PaFe2Tl3O6 (No. 164) / r2SCAN+U / 6s orbital population per Tl atom (occupied states) 1.8 / occupied Tl 6s band centre relative to the VBM -4.21 eV / 6p orbital population per Tl atom (occupied states) 0.7 / occupied Tl 6p band centre relative to the VBM -2.61 eV / 3d orbital population per Fe atom (occupied states) 6.0 / occupied Fe 3d band centre relative to the VBM -3.53 eV
AlZnY4 (No. 123) / r2SCAN / 4d orbital population per Y atom (occupied states) 2.2 / band center ε_4d − E_F of occupied Y states -1.33 eV / 3d orbital population per Zn atom (occupied states) 9.9 / band center ε_3d − E_F of occupied Zn states -7.19 eV / 3p orbital population per Al atom (occupied states) 2.3 / band center ε_3p − E_F of occupied Al states -1.88 eV
RuHo4Br5 (No. 134) / r2SCAN+rVV10 / 5d orbital population per Ho atom (occupied states) 1.8 / occupied Ho 5d band centre relative to the VBM -2.87 eV / 4d orbital population per Ru atom (occupied states) 7.3 / occupied Ru 4d band centre relative to the VBM -2.18 eV / 4p orbital population per Br atom (occupied states) 5.3 / occupied Br 4p band centre relative to the VBM -5.61 eV
Sn2Ni3CuS8 (No. 44) / r2SCAN / 5p orbital population per Sn atom (occupied states) 2.0 / 3p orbital population per S atom (occupied states) 4.7 / band center ε_3p − E_F of occupied S states -3.58 eV
marcasite-type MnSb2 / r2SCAN / 3d orbital population per Mn atom (occupied states) 5.6 / band center ε_3d − E_F of occupied Mn states -3.21 eV / 5s orbital population per Sb atom (occupied states) 1.8 / band center ε_5s − E_F of occupied Sb states -9.42 eV / 5p orbital population per Sb atom (occupied states) 3.5 / band center ε_5p − E_F of occupied Sb states -2.92 eV
TlRbGeOSeS (No. 12) / r2SCAN+rVV10 / 4p orbital population per Se atom (occupied states) 4.5 / occupied Se 4p band centre relative to the VBM -1.82 eV / 3p orbital population per S atom (occupied states) 4.7 / occupied S 3p band centre relative to the VBM -2.17 eV
CrLaO4F (No. 12) / r2SCAN / 2p orbital population per O atom (occupied states) 4.6 / occupied O 2p band centre relative to the VBM -1.97 eV / 2p orbital population per F atom (occupied states) 5.5 / occupied F 2p band centre relative to the VBM -1.97 eV
RhNiSr (No. 74) / r2SCAN / 3d orbital population per Ni atom (occupied states) 8.9 / band center ε_3d − E_F of occupied Ni states -1.53 eV / 4d orbital population per Rh atom (occupied states) 8.7 / band center ε_4d − E_F of occupied Rh states -1.98 eV
Cs2Fe2O(PO4)2 (P-1) / r2SCAN+U / 2p orbital population per O atom (occupied states) 5.1 / occupied O 2p band centre relative to the VBM -2.58 eV
La8Y2Mg (C2/m) / r2SCAN / 5d orbital population per La atom (occupied states) 2.4 / band center ε_5d − E_F of occupied La states -0.90 eV / 4f orbital population per La atom (occupied states) 0.1 / band center ε_4f − E_F of occupied La states -0.53 eV / 4d orbital population per Y atom (occupied states) 1.8 / band center ε_4d − E_F of occupied Y states -0.83 eV
CsYSnI6 (P312) / r2SCAN+rVV10 / 5p orbital population per I atom (occupied states) 5.4 / occupied I 5p band centre relative to the VBM -1.78 eV
NH4HPO3F (No. 2) / r2SCAN+rVV10 / 2p orbital population per O atom (occupied states) 5.0 / occupied O 2p band centre relative to the VBM -2.26 eV / 2p orbital population per F atom (occupied states) 5.5 / occupied F 2p band centre relative to the VBM -4.76 eV
TaNb6Mo3 (P21/m) / r2SCAN / 5d orbital population per Ta atom (occupied states) 3.9 / band center ε_5d − E_F of occupied Ta states -1.76 eV / 4d orbital population per Nb atom (occupied states) 4.2 / band center ε_4d − E_F of occupied Nb states -1.88 eV / 4d orbital population per Mo atom (occupied states) 5.3 / band center ε_4d − E_F of occupied Mo states -1.93 eV
Ga3PdMg3Si2 (No. 189) / r2SCAN / 3p orbital population per Si atom (occupied states) 3.5 / band center ε_3p − E_F of occupied Si states -3.22 eV
Tutton salt Rb2Zn(SO4)2·6H2O / r2SCAN / 3p orbital population per S atom (occupied states) 1.2 / occupied S 3p band centre relative to the VBM -5.57 eV / 2p orbital population per O atom (occupied states) 5.0 / occupied O 2p band centre relative to the VBM -2.98 eV
Er3Ni13B2 (P6/mmm) / r2SCAN / 5d orbital population per Er atom (occupied states) 2.3 / band center ε_5d − E_F of occupied Er states -2.99 eV / 3d orbital population per Ni atom (occupied states) 8.8 / band center ε_3d − E_F of occupied Ni states -2.10 eV / 2p orbital population per B atom (occupied states) 2.7 / band center ε_2p − E_F of occupied B states -4.55 eV
Cu6Ca2Sb5 (No. 139) / r2SCAN / 3d orbital population per Cu atom (occupied states) 9.8 / band center ε_3d − E_F of occupied Cu states -3.42 eV / 5s orbital population per Sb atom (occupied states) 1.7 / band center ε_5s − E_F of occupied Sb states -10.32 eV / 5p orbital population per Sb atom (occupied states) 4.2 / band center ε_5p − E_F of occupied Sb states -3.81 eV
Ga4PtRh (No. 123) / r2SCAN / 4d orbital population per Rh atom (occupied states) 8.4 / band center ε_4d − E_F of occupied Rh states -2.80 eV / 5d orbital population per Pt atom (occupied states) 8.9 / band center ε_5d − E_F of occupied Pt states -4.02 eV / 4s orbital population per Ga atom (occupied states) 1.1 / band center ε_4s − E_F of occupied Ga states -6.85 eV
Fe2Mn2VTaGe2 (No. 115) / r2SCAN / 3d orbital population per Fe atom (occupied states) 6.8 / band center ε_3d − E_F of occupied Fe states -2.87 eV / 4s orbital population per Ge atom (occupied states) 1.4 / band center ε_4s − E_F of occupied Ge states -10.10 eV / 4p orbital population per Ge atom (occupied states) 3.3 / band center ε_4p − E_F of occupied Ge states -4.31 eV
SnZr3O4F6 (No. 225) / r2SCAN / 4d orbital population per Zr atom (occupied states) 1.6 / occupied Zr 4d band centre relative to the VBM -5.36 eV / 5s orbital population per Sn atom (occupied states) 1.9 / occupied Sn 5s band centre relative to the VBM -4.40 eV / 5p orbital population per Sn atom (occupied states) 0.7 / occupied Sn 5p band centre relative to the VBM -4.71 eV
Bi2NiLa4 (No. 139) / r2SCAN+rVV10 / 5d orbital population per La atom (occupied states) 2.2 / band center ε_5d − E_F of occupied La states -2.12 eV / 4f orbital population per La atom (occupied states) 0.2 / band center ε_4f − E_F of occupied La states -1.76 eV / 3d orbital population per Ni atom (occupied states) 8.7 / band center ε_3d − E_F of occupied Ni states -3.15 eV
C6H12F6O8S4Sr (No. 15) / r2SCAN+rVV10 / 3p orbital population per S atom (occupied states) 2.0 / occupied S 3p band centre relative to the VBM -4.75 eV / 2p orbital population per F atom (occupied states) 5.1 / occupied F 2p band centre relative to the VBM -5.94 eV
Al3InAu6 (No. 11) / r2SCAN / 3p orbital population per Al atom (occupied states) 2.3 / band center ε_3p − E_F of occupied Al states -4.28 eV
MgGeSe3 (P21/m) / r2SCAN+rVV10 / 4s orbital population per Ge atom (occupied states) 1.3 / occupied Ge 4s band centre relative to the VBM -9.75 eV / 4p orbital population per Ge atom (occupied states) 2.2 / 4p orbital population per Se atom (occupied states) 4.7 / occupied Se 4p band centre relative to the VBM -2.37 eV
AgV2P3O12 (No. 167) / r2SCAN+U / 4d orbital population per Ag atom (occupied states) 9.9 / occupied Ag 4d band centre relative to the VBM -0.99 eV / 3d orbital population per V atom (occupied states) 2.9 / occupied V 3d band centre relative to the VBM -3.72 eV / 3p orbital population per P atom (occupied states) 1.0 / occupied P 3p band centre relative to the VBM -6.17 eV
Sb3Se4 (No. 12) / r2SCAN+rVV10 / 5s orbital population per Sb atom (occupied states) 1.9 / band center ε_5s − E_F of occupied Sb states -9.16 eV / 5p orbital population per Sb atom (occupied states) 2.6 / 4p orbital population per Se atom (occupied states) 4.4 / band center ε_4p − E_F of occupied Se states -3.63 eV
MnCoGe (P4/nmm) / r2SCAN / 4p orbital population per Ge atom (occupied states) 3.3 / band center ε_4p − E_F of occupied Ge states -3.75 eV
Hf4AgAuN2 (Amm2) / r2SCAN / 5d orbital population per Hf atom (occupied states) 2.8 / band center ε_5d − E_F of occupied Hf states -3.03 eV / 4d orbital population per Ag atom (occupied states) 9.7 / band center ε_4d − E_F of occupied Ag states -5.37 eV / 5d orbital population per Au atom (occupied states) 9.5 / band center ε_5d − E_F of occupied Au states -5.10 eV
AlGaO3 (No. 33) / r2SCAN / 2p orbital population per O atom (occupied states) 5.1 / occupied O 2p band centre relative to the VBM -2.61 eV
Co5TiSc4 (No. 123) / r2SCAN / 3d orbital population per Sc atom (occupied states) 2.0 / band center ε_3d − E_F of occupied Sc states -1.72 eV / 3d orbital population per Ti atom (occupied states) 2.9 / band center ε_3d − E_F of occupied Ti states -2.11 eV / 3d orbital population per Co atom (occupied states) 7.9 / band center ε_3d − E_F of occupied Co states -1.77 eV
sulvanite Cu3NbS4 (P-43m) / r2SCAN / 3d orbital population per Cu atom (occupied states) 9.7 / occupied Cu 3d band centre relative to the VBM -2.11 eV / 4d orbital population per Nb atom (occupied states) 4.2 / 3p orbital population per S atom (occupied states) 4.6 / occupied S 3p band centre relative to the VBM -3.48 eV
C2H20GaNO14S2 (P21) / r2SCAN+rVV10 / 3p orbital population per S atom (occupied states) 1.2 / occupied S 3p band centre relative to the VBM -5.77 eV